Relaxed structures from a DFT study of an O vacancy near the interface of Al2O3 on In0.5Ga0.5As(110)

They can include metastable forms and reference structures, such as a clean host or a free molecule. Learned potentials proposed many of the starting structures, and made any amorphous part.

A periodic cell (Al120As108Ga60H8In48O179), relaxed in HSE06:
523
Lattice="11.849 12.4576 0 -11.849 12.4576 0 0.4713 -0.3127 30.4117" pbc="T T T"
As 1.675 16.599 0.107
As 1.658 4.135 0.151
As 1.633 8.232 0.19
As -4.486 8.257 0.183
As 7.35 8.261 0.171
As 1.644 20.696 0.181
As 1.639 12.444 0.302
As -10.205 12.45 0.312
As -4.034 16.591 0.418
As 7.818 16.592 0.43
Ga 3.105 6.194 0.488
Ga 3.12 18.665 0.476
Ga -2.772 14.357 0.641
Ga 9.078 14.356 0.64
Ga -2.962 18.904 0.631
Ga -2.947 6.449 0.661
Ga -2.9 10.018 0.727
Ga 8.946 10.016 0.703
Ga -9.105 10.307 0.821
Ga 2.74 10.3 0.816
As -4.093 12.275 0.832
As 7.756 12.273 0.826
Ga 2.779 14.561 0.841
Ga -9.078 14.564 0.879
H -3.268 12.29 2.105
H 8.58 12.283 2.1
In 0.236 16.598 2.319
In 0.236 4.135 2.36
In 0.284 8.222 2.44
In 0.284 20.683 2.426
In -5.777 8.216 2.47
In 6.07 8.219 2.465
In -11.671 12.366 2.49
In 0.18 12.366 2.487
In -5.721 16.628 2.495
In 6.127 16.625 2.498
As -1.401 18.663 2.525
As -1.348 2.037 2.62
As -1.399 6.202 2.556
As 4.453 6.172 2.578
As -1.385 10.247 2.637
As -7.427 10.263 2.607
As 4.419 10.265 2.603
As -1.343 14.498 2.614
As -7.371 14.578 2.628
As 4.47 14.58 2.611
As 4.452 18.628 2.575
As -1.388 22.704 2.619
In -5.991 12.4 2.699
In 5.855 12.403 2.689
As 1.703 4.121 4.577
Ga -2.801 6.189 4.632
As -4.206 8.246 4.585
As 1.748 8.221 4.618
As 7.645 8.246 4.578
Ga 9.009 10.318 4.643
As -10.114 12.401 4.618
As 1.735 12.401 4.615
Ga -2.83 14.481 4.64
Ga 9.015 14.479 4.64
As -4.173 16.569 4.61
As 1.696 16.58 4.551
As 7.672 16.567 4.614
Ga -2.797 18.647 4.617
Ga 3.133 18.613 4.65
As 1.743 20.68 4.61
Ga 3.139 6.154 4.657
Ga -8.77 10.308 4.689
Ga -2.839 10.316 4.655
Ga 3.081 10.308 4.688
As -4.232 12.406 4.665
As 7.611 12.405 4.66
Ga -8.772 14.512 4.695
Ga 3.072 14.514 4.681
As -1.468 2.021 6.71
In 0.126 4.1 6.671
As -1.465 6.176 6.716
As 4.478 6.167 6.726
In -5.782 8.24 6.687
In 0.125 8.249 6.672
In 6.072 8.241 6.685
As -7.369 10.326 6.717
As -1.462 10.336 6.705
As 4.482 10.325 6.717
In -11.713 12.412 6.692
In 0.137 12.412 6.69
As -1.466 14.479 6.711
As 4.455 14.494 6.743
In -5.77 16.558 6.705
In 0.127 16.559 6.655
In 6.073 16.558 6.705
As -1.466 18.635 6.707
As 4.47 18.624 6.72
In 0.123 20.709 6.667
As -1.465 22.796 6.698
In -5.79 12.416 6.773
In 6.056 12.418 6.768
As -7.388 14.493 6.754
As 1.701 4.104 8.775
Ga -2.826 6.174 8.8
Ga 3.079 6.175 8.769
As -4.189 8.251 8.771
As 1.711 8.255 8.757
As 7.663 8.252 8.77
Ga -8.762 10.327 8.761
Ga -2.828 10.334 8.774
Ga 3.089 10.325 8.761
Ga 9.021 10.337 8.771
As -10.13 12.409 8.78
As -4.193 12.414 8.837
As 1.719 12.407 8.777
As 7.653 12.416 8.833
Ga -8.771 14.494 8.823
Ga -2.82 14.484 8.802
Ga 3.075 14.494 8.815
Ga 9.026 14.484 8.797
As -4.191 16.554 8.799
As 1.697 16.562 8.765
As 7.654 16.555 8.795
Ga -2.823 18.632 8.799
Ga 3.073 18.634 8.764
As 1.707 20.715 8.754
As 4.468 6.173 10.812
In -5.793 8.242 10.845
In 6.061 8.241 10.847
As -7.363 10.333 10.79
As -1.478 10.338 10.838
As 4.488 10.331 10.791
As 4.461 18.631 10.808
As -1.48 22.798 10.838
In 0.133 -0.044 10.869
As -1.47 2.033 10.878
In 0.137 4.096 10.885
As -1.459 6.176 10.881
In 0.132 8.264 10.853
In -5.806 12.432 10.911
In 0.134 12.412 10.867
In 6.04 12.432 10.907
As -7.406 14.493 10.906
As -1.468 14.49 10.885
As 4.438 14.492 10.899
In -5.791 16.555 10.881
In 0.137 16.555 10.881
In 6.05 16.555 10.873
As -1.46 18.635 10.885
In 0.129 20.724 10.852
Ga -2.93 10.357 12.848
As 1.766 4.101 12.949
Ga -2.848 6.178 12.948
Ga 3.116 6.18 12.869
As -4.237 8.236 12.949
As 1.759 8.266 12.902
Ga -8.687 10.332 12.859
Ga 3.164 10.329 12.862
Ga 8.919 10.358 12.851
As -10.098 12.38 12.937
As 1.752 12.377 12.934
Ga 8.984 14.494 12.944
As 1.76 16.559 12.949
Ga 3.11 18.64 12.866
As 1.755 20.727 12.902
As 7.614 8.235 12.955
As -4.257 12.453 13.013
As 7.588 12.452 13.01
Ga -8.734 14.466 13.02
Ga -2.859 14.495 12.957
Ga 3.11 14.466 13.013
As -4.236 16.575 12.996
As 7.607 16.574 12.984
Ga -2.843 18.637 12.961
As -1.39 2.062 14.943
In 0.104 8.335 14.936
As -1.578 10.298 14.86
As -7.255 10.408 14.864
As 4.591 10.402 14.871
In 0.002 12.354 14.881
In 11.85 12.352 14.885
In 0.108 20.797 14.944
As -1.58 22.756 14.866
In 0.193 4.113 15.032
As -1.412 6.185 14.99
As 4.382 6.171 14.984
In -5.846 8.224 15.036
In 6.007 8.221 15.046
As -1.388 14.52 14.965
In 0.192 16.575 15.039
As -1.412 18.647 15.012
As 4.377 18.634 14.979
In -5.844 16.553 15.098
In 5.99 16.554 15.077
As -7.391 14.468 15.159
As 4.453 14.466 15.15
In -5.607 12.467 15.309
In 6.239 12.465 15.308
Ga 2.61 6.454 16.701
Ga -8.799 10.328 16.736
Ga 3.036 10.317 16.735
Ga 2.61 18.918 16.701
Ga -2.922 10.282 16.931
Ga 8.929 10.281 16.943
As -10.225 12.373 16.922
As 1.625 12.375 16.918
As 7.885 16.34 16.943
Ga -2.841 6.058 16.997
Ga -9.045 14.491 17.033
Ga 2.8 14.501 17.025
As -3.948 16.334 16.97
Ga -2.835 18.514 17.033
As 1.388 8.497 17.141
As 1.402 20.969 17.144
As -4.284 8.093 17.169
As 7.569 8.091 17.181
Ga 9.52 14.302 17.227
As 1.477 4.255 17.326
Ga -2.302 14.288 17.266
As 1.478 16.722 17.333
As -4.032 12.464 17.444
As 7.816 12.468 17.441
H 3.993 10.438 17.997
H -7.831 10.468 17.989
H 7.108 16.454 18.237
O 3.577 6.627 18.343
O -1.529 9.975 18.299
H -4.735 16.449 18.258
O 3.567 19.085 18.348
O -1.53 22.428 18.31
O -1.097 2.778 18.437
O -1.084 15.265 18.468
O -1.902 5.525 18.848
O -8.46 13.899 18.912
O 3.386 13.907 18.904
O -1.902 17.997 18.901
Al -0.561 4.387 19.053
O -1.383 12.917 19.059
O 10.448 12.897 19.086
Al -0.551 16.873 19.106
Al -0.878 11.325 19.221
Al 10.971 11.314 19.241
O -6.875 16.511 19.154
O 4.963 16.512 19.152
Al -9.762 12.577 19.295
Al 2.089 12.592 19.288
Al 3.786 5.275 19.42
Al 3.771 17.729 19.418
Al 3.851 7.839 19.586
Al -4.827 8.429 19.619
Al 7.027 8.437 19.629
O -6.711 9.005 19.588
O 5.149 9.02 19.588
Al 3.831 20.288 19.602
Al -2.126 9.089 19.732
O -3.818 9.856 19.693
O 8.034 9.865 19.693
O 0.783 11.168 19.732
Al -2.125 21.546 19.746
O 0.785 23.618 19.737
O -3.102 7.645 19.875
O -3.106 20.109 19.903
Al -0.704 1.788 19.953
Al -0.697 14.257 19.963
Al -7.84 15.13 20.006
Al 4.008 15.13 20.002
O -5.6 11.55 20.076
O 6.256 11.559 20.073
O 2.769 4.073 20.241
O 2.758 16.529 20.247
O 1.091 1.345 20.273
Al -2.861 6.012 20.254
Al -7.013 10.595 20.332
Al 4.843 10.61 20.331
O -8.671 11.25 20.258
O 3.187 11.273 20.252
O 1.096 13.811 20.279
Al -2.858 18.485 20.315
O 0.723 5.71 20.439
O 2.288 8.363 20.353
O -5.924 14.746 20.432
O 5.928 14.748 20.417
Al -5.623 16.464 20.416
Al 6.223 16.464 20.407
O 2.268 20.795 20.381
O -4.516 5.371 20.541
O 4.511 6.494 20.534
Al 1.876 10.101 20.538
O 0.692 18.154 20.459
O 4.504 18.94 20.537
Al 1.859 22.536 20.548
O -4.515 17.833 20.567
O -0.919 3.589 20.715
O -0.578 8.523 20.677
O -0.573 20.999 20.679
O -1.795 10.716 20.773
O 10.05 10.709 20.795
Al -3.772 11.179 20.772
Al 8.091 11.186 20.776
Al -5.551 13.117 20.767
Al 6.31 13.125 20.762
O -0.916 16.048 20.755
Al 0.785 7.392 20.915
Al 0.741 19.835 20.966
O -3.821 12.96 21.117
O 8.036 12.969 21.123
O -5.169 7.932 21.394
O 6.673 7.942 21.4
Al 1.652 4.611 21.499
Al 1.644 17.06 21.51
Al 5.924 6.311 21.618
Al 5.922 18.766 21.613
O -1.187 13.632 21.696
O 10.663 13.65 21.704
O -8.319 14.591 21.687
O 3.537 14.592 21.686
Al 1.837 1.775 21.799
Al 1.847 14.231 21.805
O -2.025 5.915 21.869
O -6.429 16.95 21.926
O 5.433 16.945 21.929
Al -0.682 9.927 21.979
O -2.049 18.372 21.951
Al -0.693 22.358 22.003
O -6.888 10.17 22.108
O 4.96 10.189 22.11
O -6.63 12.856 22.081
O 5.239 12.869 22.083
Al -1.63 4.182 22.233
O 1.176 9.949 22.154
Al -2.844 13.839 22.232
Al 9.006 13.857 22.236
O 1.168 22.398 22.171
Al -1.645 16.639 22.262
O -4.109 10.463 22.402
O 7.741 10.473 22.404
O 1.125 3.193 22.523
Al -5.414 9.24 22.55
Al 6.433 9.252 22.55
O 1.128 15.643 22.543
O -3.106 15.569 22.611
O 8.745 15.591 22.608
O 2.608 5.429 22.732
O 0.565 7.083 22.727
O 2.609 17.885 22.73
O 0.533 19.519 22.775
Al -1.225 7.136 23.004
O 1.408 12.943 22.966
O -10.447 12.951 22.972
Al -7.043 14.416 23.001
Al 4.815 14.426 23
Al -0.387 12.857 23.059
Al 11.454 12.86 23.066
O 5.188 6.577 23.189
O -1.439 8.863 23.189
Al -7.107 11.591 23.238
Al 4.757 11.607 23.242
O 5.181 19.037 23.181
Al -1.268 19.542 23.234
O -1.428 21.297 23.245
Al 4.303 5.019 23.343
O -0.818 11.221 23.299
O 11.023 11.22 23.303
Al 4.307 17.474 23.345
O -0.722 4.374 23.722
Al 1.948 9.658 23.719
O -2.919 12.866 23.709
O 8.934 12.889 23.717
Al 1.951 22.116 23.73
O 2.884 8.182 23.838
O -0.726 16.825 23.754
O 2.881 20.635 23.839
Al 1.956 6.616 23.925
O -5.415 14.404 23.889
O 6.446 14.425 23.889
Al 1.959 19.075 23.916
Al -3.91 11.364 23.955
Al 7.949 11.383 23.95
O -8.656 10.889 24.142
O 3.171 10.916 24.137
Al -4.26 15.728 24.102
Al 7.599 15.753 24.11
O -7.578 15.865 24.054
O 4.263 15.864 24.057
O -5.727 8.717 24.183
O 6.107 8.737 24.18
O -5.609 11.667 24.187
O 6.252 11.685 24.197
O -7.77 13.179 24.168
O 4.1 13.181 24.165
Al 0.46 2.982 24.301
Al 0.49 15.391 24.317
O -0.672 1.544 24.376
Al 4.516 7.641 24.41
O -0.675 13.988 24.374
Al 4.516 20.097 24.409
Al -9.514 13.016 24.495
Al 2.359 12.968 24.485
O -1.731 6.694 24.624
Al -1.142 10.023 24.6
O -4.885 17.198 24.637
Al -1.135 22.5 24.624
O 6.931 17.203 24.656
O 3.579 6.024 24.914
O 0.685 9.674 24.917
O 3.581 18.477 24.915
O 0.692 22.149 24.933
O 2.058 2.232 24.966
O -2.992 10.259 24.959
O 8.863 10.286 24.96
O 2.073 14.646 24.958
Al -2.357 13.702 25.221
Al 9.501 13.732 25.23
Al -0.618 5.326 25.263
Al -5.867 13.101 25.273
Al 6.004 13.135 25.261
O -3.041 15.335 25.337
Al -0.517 17.723 25.279
O 0.898 6.391 25.397
O 8.819 15.369 25.351
O 0.908 18.855 25.399
Al -8.158 15.238 25.584
Al 3.682 15.225 25.585
O 0.243 3.834 25.858
Al -5.303 8.492 25.899
Al 6.553 8.495 25.889
O 0.298 16.252 25.873
Al -2.524 19.544 25.927
Al -8.53 11.027 25.98
Al 3.309 11.009 25.987
O -4.145 12.897 25.952
O 7.71 12.931 25.957
O -4.297 19.471 25.997
O -4.329 6.999 26.072
O -7.036 8.162 26.128
O 4.822 8.158 26.13
O 2.044 12.239 26.057
O -9.8 12.255 26.052
Al -2.58 7.016 26.155
O 4.915 11.438 26.308
O -6.921 11.464 26.307
O -6.838 14.249 26.339
O 5.012 14.249 26.339
Al -4.966 17.778 26.259
Al 6.846 17.755 26.286
O -1.085 10.304 26.374
O -1.078 22.81 26.392
Al 3.791 5.606 26.641
O -1.659 18.134 26.605
Al 3.774 18.058 26.643
O 2.998 3.983 26.744
O -1.657 5.634 26.758
O 2.511 9.687 26.826
Al 0.645 9.935 26.772
Al -2.873 10.083 26.783
Al 8.969 10.097 26.774
O 2.99 16.431 26.75
O 2.522 22.166 26.831
Al 0.654 22.418 26.781
O -4.72 9.804 26.918
O 7.127 9.805 26.917
O -1.783 13.836 26.87
O 10.082 13.867 26.878
O 5.394 5.444 27.033
Al 1.182 6.808 27.143
Al -2.896 15.474 27.127
O 5.366 17.886 27.067
Al 8.977 15.496 27.155
Al 1.179 19.289 27.154
O -2.399 20.815 27.182
Al 1.324 3.663 27.252
O -2.405 8.356 27.28
Al 1.336 16.118 27.32
O 2.9 6.949 27.438
O 2.895 19.413 27.439
Al 3.738 8.552 27.517
O 7.721 16.75 27.483
O -4.115 16.755 27.466
Al 3.736 21.018 27.519
O 0.296 8.264 27.583
O 0.293 20.742 27.573
Al -6.094 10.725 27.686
Al 5.749 10.717 27.684
Al -3.934 12.781 27.715
Al 7.904 12.792 27.719
O 0.944 1.972 27.823
Al -10.087 12.775 27.837
Al 1.75 12.763 27.836
O 0.929 14.417 27.835
O 0.74 5.261 27.948
O 0.693 17.741 27.92
O -2.785 11.449 27.976
O 0.488 11.444 27.962
O 9.051 11.462 27.969
O 0.506 23.913 27.973
Al -6.886 13.661 28.083
Al 4.958 13.655 28.08
Al -0.765 1.847 28.236
O -8.451 13.002 28.25
O 3.386 13.014 28.245
Al -0.785 14.306 28.219
O -1.466 15.969 28.236
Al -1.06 17.68 28.245
O -1.451 3.496 28.311
Al -0.995 5.197 28.343
O -5.568 12.322 28.297
O 6.272 12.321 28.29
O -3.824 14.432 28.258
O 8.037 14.436 28.273
O -7.108 9.574 28.477
O 4.733 9.569 28.483
Al -1.232 20.704 28.549
Al -1.19 8.241 28.615
Al -1.137 11.471 28.777
Al 10.708 11.47 28.752
Al -4.9 15.773 28.84
Al 6.949 15.763 28.856
O -6.419 15.025 29.017
O 5.43 15.01 29.027
O -1.341 6.592 29.343
O -1.402 19.054 29.261
O -1.301 22.251 29.441
O -1.273 9.801 29.481
O -1.168 13.165 29.485
O 10.691 13.151 29.487
H 4.649 5.89 29.746
H 4.672 18.363 29.743
